First-principles data

YSc2CdN in P4/mmm, (110) surface
functional: r²SCAN
vacuum work function: 2.76 eV

tetragonal Pd₂Al in I4/mmm, (110)-oriented surface
functional: r²SCAN
vacuum work function: 4.74 eV

rhombohedral BaThS₂ in R3̄m, (101̄7)-oriented surface
functional: r²SCAN
surface formation energy: 0.75 J/m²

Ga4AlN5 in I-4
functional: r2SCAN+rVV10
magnetization M: 0.00 μ_B/atom